Calculated properties

freestanding anatase (I41/amd) TiO2 (112) slab with 2 cation layers, pristine surface by LDA on r2SCAN+rVV10 geometries (remark: not checked against measurements; the film left that phase as it relaxed, and what it became depends on the search; these methods wrongly put other TiO2 phases below rutile) -> excess energy over the rutile-type (P42/mnm) bulk crystal 731.4 meV per cation